Calculated properties

formula; symmetry; case; method; remark; result
amorphous SiO₂ with 4.1 × 10¹⁴ OH groups/cm²; -; "reaction O-H* + O-InCl2* → (O)2InCl* + HCl (later ligand exchange; following O-H* + InCl3 → O-InCl2* + HCl; the grafted In is bonded to one O and one OH of the surface), slab area 1.45 nm² per cell"; r2SCAN+rVV10; "this method missed its lab check on barriers; may be largely strain; one patch of a glass that a learned potential made; the saddle may be that of another motion"; "E_a 1.43 eV; E_a,rev (from adsorbed products) 0.09 eV; effective barrier with desorption included (largest climb from any state to a later one along the reaction path) 1.61 eV"
indium gallium oxide (amorphous, 1 In per 5 Ga); -; "O atom (bonded to 1 In and 2 Ga; 3.80 Å from the defect) at interstitial H (charge +1; as a hydroxyl; nearest metals Ga at 2.5 Å, Ga at 2.6 Å, In at 2.8 Å, Ga at 2.8 Å and Ga at 2.8 Å)"; HSE06 on r2SCAN geometries; "such values missed their lab check; a learned potential made the glass; includes a lasting rearrangement of the glass"; ¹⁷O QCC (C_Q) 5.06 MHz
antipolar Pbca ZrO₂ co-doped with 12.5% Gd on the cation sublattice and 6.25% F on the anion sublattice; -; fully relaxed, single Zr₂₈Gd₄O₆₀F₄ SQS; DFT (PBEsol); not checked against measurements; total energy relative to the ferroelectric orthorhombic phase (Pca21) -8.2 meV per formula unit
the aqueous cleavage of the Ge-Ge bond of GeH(GeH3)2-GeH3 (a cluster model of germanium) by F⁻ with NH4⁺; -; 3 further explicit waters, etchant at 1 mol/L, its parts already together, direct path with no adduct; r2SCAN-D4/SMD//B3LYP-D4; "this method missed its lab check; the change with temperature is unreliable; ωB97M-V's barriers for Ge and SiGe are far above those from measured etch rates"; decadic logarithm of the Eyring–Polanyi rate per bond in s⁻¹ at 80 °C with the pre-formed etchant complex at 1 mol dm⁻³ -10.8
MgSe₂Zn; P4̄m2; In-on-Zn substitution, alloy with an ordered atomic arrangement; HSE06 hybrid DFT; -; "distance between In and its nearest neighbor Se in the +1 charge state 2.59 Å; magnitude of the In displacement from its lattice site for defect charge +1 0.01 Å"
reaction Co(tmeda)Cl2* → Co(tmeda)Cl* + Cl* on Si-terminated CoSi2(111) precovered with 8.1 Cl per nm²; -; 1.49 nm² cell, tmeda: tetramethylethylenediamine; rev-vdW-DF2; "this method missed its lab check on clean surfaces' barriers; the barrier may be far too high, as the path may not begin at the reactant's lowest pose; the surface itself rearranges; the clean surface was searched harder than the layer; only an estimate, as no saddle converged; it binds differently on the clean surface"; transition-state destabilisation relative to the clean surface, both energies referenced to the gas (positive = less stable) 3.23 eV
Y-doped polar orthorhombic HfO₂ (Pca2₁) with Y on 6.25% of cation sites and charge-compensating vacancies on 1.56% of O sites; -; (001) film, in-plane biaxial strain +1%, a single quasi-random Hf₃₀Y₂O₆₃ configuration, best (lowest) unconstrained path found for reversing P in 32 f.u.; r2SCAN meta-GGA; "not checked against measurements; the path passes a structure below both polar states"; barrier height for polarization switching 16.7 meV per formula unit
reaction Rh(Me-amd)(CO)2* → Rh(Me-amd)(CO)* + CO* on Rh(111) precovered with 11.4 Al per nm²; -; 1.57 nm² cell, Me-amd: N,N'-dimethylacetamidinate; harmonic transition-state theory on optB88-vdW//rev-vdW-DF2; "the same calculation in rev-vdW-DF2 missed its lab check on clean surfaces' barriers; the layer has a lower arrangement that the search missed; the barrier may be far too high, as the path may not begin at the reactant's lowest pose; the surface itself rearranges; the search may have missed a lower arrangement of the layer; only an estimate, as no saddle converged; may be too fast, as any rise to the separated fragments isn't counted"; log10 of the reaction probability per incident gas molecule at 300 °C 0.0
hydroxyl-covered wurtzite-type ZnO(0001) bearing 5.6 bridge-bonded OH groups per square nanometer; -; "Cl atom (in ClF2; bonded to 2 F, and to O of the surface) of reacted ClF3 (split into ClF2 (on O and Zn) and F (on Zn)), coverage 0.92 × 10¹⁴ cm⁻²"; r2SCAN ΔSCF on r2SCAN+rVV10 geometries; "not checked against measurements; the slab has an unscreened polarization field; other products may be lower"; Cl 2p3/2 binding-energy shift excluding final-state relaxation, relative to Cl coordinated to 3 F in gaseous ClF₃ -2.98 eV
Mn monomer at a close-packed step on Ag(100); -; -; transition-state theory on r2SCAN+rVV10; this method missed its lab check on barriers; "hop frequency per pathway on the terrace at 25 °C 22000 s⁻¹; hop frequency per pathway on the terrace at 100 °C 980000 s⁻¹; hop frequency per pathway on the terrace at 250 °C 7.4e+07 s⁻¹; hop frequency per pathway on the terrace at 400 °C 8.1e+08 s⁻¹"
wurtzite AlN; P63mc; Ga on Al's site next to Ti on Al's site, charge 0, spin 1/2, about C1 symmetry, nucleus: Al with 4 N at 1.88 to 1.90 Å, 3.0 Å from the atom with the most spin; HSE06 hybrid DFT; -; "integrated spin magnetization in the atom's Voronoi volume 0.004 electrons; s contribution to the site's PAW-sphere spin magnetisation 0.001 electrons; PAW-sphere p spin population of the atom 0.001 electrons; atomic d spin population ρ_d (PAW sphere) 0.001 electrons"
interstitial chlorine in low-density amorphous InGaZnO₄ (5.24 g/cm³); -; at a site where it rests at charge -1 as a chloride ion, with Cl bonded to In at 2.60 Å, Fermi level at the conduction band minimum, against ½Cl2; DD-PBE0; "a learned potential made the glass; not checked against measurements; one site in one model"; formation energy at charge -1 -1.76 eV
In-site-doped In₂O₃ (Ia-3) with [Si]/([Si] + [In]) = 1.56% (4.8×10²⁰ cm⁻³); -; neutral dopants periodically arranged on sites of symmetry -3 with 6-fold oxygen coordination, undoped lattice constants from r2SCAN, SOC omitted; TASK on r2SCAN geometries; "not checked against measurements; another form is close in energy, and other methods may prefer it"; "penetration of the Fermi level into the rigid conduction band of the undoped host filled with as many electrons 0.758 eV; Fermi-level DOS of the undoped crystal in the rigid-band approximation (RBA) at the same electron density n 1.1e+21 per eV per cm³"
gaseous Ga(OH2); -; name: aquagallium; binary-encounter-Bethe (BEB) theory on Hartree-Fock orbitals with an ωB97M-V threshold; this method missed its lab check; peak electron-impact TICS 7.07 Å²
cubic GaP; -; Hf-on-Ga substitution, charge -1, spin 1, about C3v symmetry, nucleus: Ga with 4 P at 2.35 to 2.36 Å, 7.73 Å from the atom with the most spin, mean of 6 alike; r2SCAN on HSE06 geometries; -; integrated spin magnetization in the atom's Voronoi volume 0.005 electrons
hydroxyl-terminated α-Al₂O₃(0001) at a bridging OH coverage of 15.3 nm⁻²; -; "C atom (bonded to 3 H and N; one of 6 alike) of intact adsorbed Al(NMe2)3, coverage 0.73 × 10¹⁴ cm⁻²"; PBEsol ΔSCF on r2SCAN+rVV10 geometries; not checked against measurements; C 1s core-level shift (CLS) with respect to carbon bonded to 3 H and one N in the free tris(dimethylamido)aluminium molecule -1.80 eV
gallium zinc oxide (amorphous, 1 Ga per 2 Zn); -; "O atom (neighbours Ga at 1.83 Å (which has 4 O), Ga at 1.89 Å (3 O), Zn at 1.98 Å (4 O); 2.81 Å from the defect) at interstitial H (charge -1; as H on metal; nearest metals Ga at 1.6 Å, Zn at 2.9 Å, Zn at 3.1 Å, Ga at 3.2 Å and Zn at 3.4 Å)"; HSE06 on r2SCAN geometries; "such values missed their lab check; a learned potential made the glass; usually not the lowest form at this charge"; "¹⁷O QCC (C_Q) 6.10 MHz; quadrupole asymmetry parameter η 0.53"
Si₃Ti₅; P6₃/mcm; Mn₅Si₃-type phase, stretched in the [101̄0] direction under uniaxial stress conditions; r2SCAN meta-GGA; past the first instability in r2SCAN; "strain energy at 20% tensile strain 333.1 meV atom⁻¹; strain energy at 22.5% tensile strain 399.2 meV atom⁻¹; strain energy at 25% tensile strain 466.4 meV atom⁻¹; strain energy at 27.5% tensile strain 533.2 meV atom⁻¹; strain energy at 30% tensile strain 562.7 meV atom⁻¹"
reaction Ru(C2H5)Cp(CO)2* → Ru(C2H5)Cp(CO)* + CO* on Ru(0001) precovered with 10.1 O per nm²; -; cell cross-section 1.59 nm^2; harmonic transition-state theory on r2SCAN+rVV10//rev-vdW-DF2; "the same calculation in rev-vdW-DF2 missed its lab check on clean surfaces' barriers; any barrier to entering the layer is left out; may be too fast, as any rise to the separated fragments isn't counted"; common logarithm of the reaction probability per surface collision from the gas phase at 300 °C, layer blocking not included 0.0
Er-doped polar orthorhombic HfO₂ (Pca2₁) with Er on 6.25% of cation sites and charge-compensating vacancies on 1.56% of O sites; -; (111) epitaxial film, biaxial strain of -2%, alloy modelled by one Hf₃₀Er₂O₆₃ SQS, spatially uniform switching via a tetragonal structure; HSE06 on r2SCAN+rVV10 geometries; not checked against measurements; barrier height for polarization switching 45.2 meV per formula unit
scandium substituting for zinc at the 180-degree domain wall on (213̄0) in wurtzite ZnO; -; array of kinks spaced 2.5 cells apart on an IDB*, wall moves as the kinks move, defect of charge +1, wall area 89 Å²/defect; r2SCAN+rVV10; not checked against measurements; DW migration barrier, defect-free, same wall area 0.491 eV
reaction SiH2Cl2* → SiH2Cl* + Cl* on Si-terminated PtSi(011) (axes b < a < c) precovered with 3.8 CH2CHCH2 per nm²; -; cell cross-section 1.58 nm^2; r2SCAN+rVV10//rev-vdW-DF2; not checked against measurements; reaction energy at infinite separation of the adsorbed species -0.70 eV
single adatom of Sn at a step of type A (square microfacet) on Ti(0001); -; -; RPBE; the same calculation in r2SCAN+rVV10 missed its lab check on metal adatoms; E_ads(step foot) relative to the gas-phase atom (negative = exothermic) -4.269 eV
wurtzite BeO; -; W-on-Be substitution; DD-RSH-CAM; a further charge may be stable; "most positive thermodynamically stable charge state 4 e; lower limit of the stable charge states -4 e"
indium gallium oxide (amorphous, 2 In per 1 Ga); -; In atom (bonded to 6 O at 2.07 to 2.24 Å), melt-quench model no. 4, without defects; HSE06 on r2SCAN geometries; "such values missed their lab check, which had only other elements; a learned potential made the glass"; ¹¹⁵In C_Q 224 MHz
surface reaction MoBr₄_ads → MoBr₃_ads + Br_ads on Mo(110) with 23.2 × 10¹⁴ cm⁻² of preadsorbed B; -; cell cross-section 1.12 nm^2; RPBE//rev-vdW-DF2; no saddle was found on the path; highest energy on the proposed pathway, relative to the vapour-phase reactant 0.32 eV
one Hf atom on a free-standing pristine SnS₂ monolayer with the octahedral 1T structure; -; -; rev-vdW-DF2 on r2SCAN+rVV10 geometries; "the same calculation in r2SCAN+rVV10 missed its lab check; may not be converged; a lower state that displaces an atom of the sheet isn't counted"; E_sheet + E_free atom − E_sheet+atom at the most stable site 6.87 eV
rhombohedral FOY; -; Pd-on-Y substitution; r2SCAN with HSE06 band edges; a further charge may be stable; "most positive thermodynamically stable charge state 1 e; lower limit of the stable charge states -3 e"
a-InGaZnO (In:Ga:Zn = 1:2:1); -; Zn atom (bonded to 4 O at 1.93 to 1.98 Å) (the lower in coupling of 2 such), melt-quench model no. 7, without defects; r2SCAN meta-GGA; "such values missed their lab check; a learned potential made the glass"; "⁶⁷Zn quadrupolar coupling constant C_Q -15.2 MHz; quadrupole asymmetry parameter η 0.76"
gas-phase silylation MnCp2 + SiH4 → Mn(SiH3)Cp + CpH; -; -; ωB97X-D3(BJ); a ground state's spin is unsure; "molar reaction entropy Δ_rS at T = 298 K and p = 1 bar 34.9 J/(mol K); ΔZPE of reaction 7.9 kJ/mol"
Si3≡C• dangling bond near the SiO₂/4H-SiC polar-face interfaces, model 2; -; 0.8 Å into the 4H-SiC from interface 2, the C face, (000-1), of 4H-SiC against SiO2, total charge 0, reaction: C• + H2 → C-H + H; HISS; "one path at one site in one model; the start is hardly a minimum; the same calculation in HSE06 missed its lab check"; IS energy referenced to the separated reactants, neutral dangling bond and gas-phase H₂ 0.92 eV
TeZn; F4̄3m; Gd-on-Zn substitution; HSE06 hybrid DFT; this method missed its lab check on levels; emission FWHM at 300 K for hole capture in charge state 0 0.30 eV